tetragonal MnTl2SiSe4 (I-42m, No. 121), neutral Si vacancy, supercell size: 32 atoms by r²SCAN+rVV10 (remark: not the ground state) -> net spin moment of the cell 16 μB, largest spin moment on one atom 4.312 μB
monoclinic Ir4Co4RhTi3 (P2/m, No. 10) by PBEsol+SOC -> magnetic moment 0.14 μB/atom
orthorhombic TaTi3 (Imm2, No. 44), (100) slab, film thickness 5.6 Å by rev-vdW-DF2 -> work function 3.47 eV
monoclinic Pd4PtTa2 (C2/m, No. 12), (100) slab, film thickness 4.4 Å by r²SCAN+rVV10+SOC -> work function 4.53 eV